Simulation summary

r2SCAN on r2SCAN+rVV10 geometries run on hydroxylated monoclinic HfO2(-111) surface (2.3 terminal OH/nm², 2.3 bridging OH/nm²), surface Hf atom (bonded to 6 O, and to F of the adsorbate; 1.9 Å below the adsorbate-free surface's top heavy atom; one of 2 alike) beside intact adsorbed octafluorocyclobutane, adsorbed at an areal density of 0.76/nm² finished: Bader charge of Hf (ground state) = 2.63 e, Bader charge of Hf (with the core hole, counting its charge) = 2.77 e, range of the initial-state Hf 4f7/2 shifts over the like atoms (highest less lowest) = 0.08 eV
ωB97M-V/SMD//B3LYP-D4 with no outer waters run on uncharged aqueous species [TaO(OH)3(H2O)2], distorted octahedral singlet complex finished: HOMO energy = -10.552 eV, LUMO energy (may be a diffuse state) = 0.612 eV, continuum solvation energy = -246.6 kJ/mol, dipole moment = 18.75 D
rev-vdW-DF2 run on solid Sn(hmds)(C7H11N2) (C7H11N2 has SMILES CN(C)Cc1ccc[n-]1), molecular crystal, space group P21/c, 4 formula units per primitive cell finished: density = 1.442 g/cm³, lattice constant along the unique axis = 10.188 Å
r2SCAN + transition-state theory with r2SCAN vibrations run on AlRe2 in I4/mmm, stoichiometric composition (remark: this method missed its lab check on diffusion in compounds; the path's top is no true saddle, so the barrier is a little low; a lower path may exist) finished: Arrhenius activation energy at 300 °C of the net-transport (not tracer) diffusivity of Re (along c) = 6.48 eV, log10 of the net-transport (not tracer) diffusivity of Re in cm²/s at 100 °C (along c) = -86.5, log10 of the net-transport (not tracer) diffusivity of Re in cm²/s at 300 °C (along c) = -56.0, log10 of the net-transport (not tracer) diffusivity of Re in cm²/s at 400 °C (along c) = -47.5, prefactor of the net-transport (not tracer) diffusivity of Re (along c) = 10 cm²/s, activation volume of the net-transport (not tracer) diffusivity of Re (along c) = 0.89 atomic volumes
r2SCAN+rVV10 run on amorphous SiO2 with 4.1 Si-CH3 per nm², Zr atom (in a molecule with no bond to the surface; bonded to 3 N and 5 C) of intact adsorbed ZrCp(NMe2)3, coverage 0.69 per nm² (remark: one small patch, and a learned potential made the glass) finished: shortest bond length Zr-N = 2.06 Å, longest bond length Zr-N = 2.07 Å, shortest bond length Zr-C = 2.58 Å, longest bond length Zr-C = 2.61 Å, height above the adsorbate-free surface's top heavy atom = 2.1 Å
RPBE ΔSCF on r2SCAN+rVV10 geometries run on clean Ir(111), Cl atom (bonded to Al, and to Ir of the surface) of intact adsorbed AlMeCl2, adsorbed at an areal density of 0.98/nm² (remark: its lab check passed, but had no case like this) finished: core-level Cl 2p3/2 binding energy (from the Fermi level, calibrated to one measured line) = 198.56 eV
r2SCAN+rVV10 run on clean Cu(111), reaction [C4H9S]* + CoCp2 → C5H5* + [C4H9S]Co(C5H5) (CoCp2 = bis(cyclopentadienyl)cobalt) at a full inhibitor layer of butanethiol (bound by BuSH → C4H9S* + ½ H2; 6.1 per nm²), less one molecule per cell,, lateral cell area: 1.48 nm² (remark: an inhibitor lifts off the surface, over an unknown barrier; an unconfirmed saddle) finished: reacting Co-S distance at the transition state = 2.87 Å, reacting Co-C distance at the transition state (shortest of 5) = 2.22 Å, reacting Co-C distance at the transition state (longest of 5) = 2.43 Å, reacting C-Cu distance at the transition state = 2.23 Å
PBEsol run on H/Si(100)-(2×1) at 1 ML coverage (one H on each dimerized Si), band of the antisymmetric C-H stretch of CH3 bonded to N (the higher in wavenumber of 2 such; 3 modes per cell) at the reacting site after the step Si-H* + HfCp(NMe2)3 → Si-Hf(C5H5)(NMe2)2* + HNMe2, lateral cell size 1.2 nm² (remark: the product may have lower forms) finished: harmonic wavenumber (intensity-weighted mean) = 3000 cm-1
rev-vdW-DF2 run on indium replacing one host atom in the outermost plane of the rhodium (110) surface (remark: this method missed its lab check on pure metals) finished: substitution energy (In taken from gaseous InH3 minus 3/2 H2, Rh returned to solid Rh) = -4.06 eV, segregation energy (from the like site 5.2 Å deep, negative if this site is favored) = -1.79 eV
rev-vdW-DF2//r2SCAN+rVV10 run on Ni(110) + 11.8 H/nm² (adsorbed on the bare surface), lateral cell area of 0.68 nm² (remark: its electronic state is in doubt; r2SCAN+rVV10 missed its lab check on level shifts) finished: work function = 4.93 eV, change in work function from the unmodified surface = 0.15 eV
LDA run on wz-AlN:Zn,Hf with 16.7% Zn and 16.7% Hf as percentages of all cation sites, (0001) film, +3% epitaxial strain, one Al32Zn8Hf8N48 SQS supercell, single-domain state (remark: not checked against measurements) finished: piezoelectric constant e33 = 3.32 C/m², piezoelectric constant e31 = -0.58 C/m², piezoelectric constant e15 = -0.15 C/m², piezoelectric constant e31,f of a clamped film = -2.78 C/m²
transition-state theory on rev-vdW-DF2//r2SCAN+rVV10 (no better than guessing on published processes) run on bare Cu(111) surface relative to amorphous SiO2 with 4.1 OH nm⁻², initial uptake of isopropoxodimethylaluminium after the inhibitor acetylacetone (enol) (100 Pa; a full layer wherever it stays), precursor pressure at the surface 10 Pa (remark: this method missed its lab check on sticking probabilities; first steps on ideal surfaces, not a film's selectivity; one patch of a glass that a learned potential made; the limits are for a further step that takes 1 s or no time; the reference surface relaxed to a lower form; the slab has a lower form; this approach missed its lab check on selectivity; uptake on Cu(111) is rough; uptake on SiO2 may be too high) finished: lower limit of log10 of the uptake rate on Cu(111) over that on SiO2 (250 °C) = -1.3, lower limit of log10 of the uptake rate on Cu(111) over that on SiO2 (350 °C) = -1.9, upper limit of log10 of the uptake rate on Cu(111) over that on SiO2 (250 °C) = -0.1, upper limit of log10 of the uptake rate on Cu(111) over that on SiO2 (350 °C) = -0.4